First-principles data

* Zn3Co2Sb4 (No. 12): r²SCAN+rVV10 ΔE_f 0.1 eV per atom
* Li5Mn2O8 (Pm): r²SCAN+U magnetic moment 0.2 μB/atom